## orthorhombic Cu3Ni [No. 25], same cell size and shape as Cu3Al
DFT (PBEsol) results
DOS within ~0.2 eV of EF: 0.495 states/eV per atom
Fermi velocity averaged over the Fermi surface: 4.528 10⁵ m/s
unscreened plasma energy averaged over polarisation directions: 5.412 eV
directionally averaged resistivity–mean free path product: 9.136 10⁻¹⁶ Ω m²

## rhombohedral Hf2Nb5 [No. 166]
DFT (r2SCAN) results
DOS within ~0.2 eV of EF: 1.394 states/eV per atom

## tetragonal TaAu [No. 129], +2.4% strain along [100], no Poisson relaxation
SCAN results
DOS within ~0.2 eV of EF: 0.720 states/eV per atom
Fermi velocity averaged over the Fermi surface: 5.393 10⁵ m/s

## orthorhombic CaGaSi [No. 74]
rVV10 results
DOS within ~0.2 eV of EF: 0.357 states/eV per atom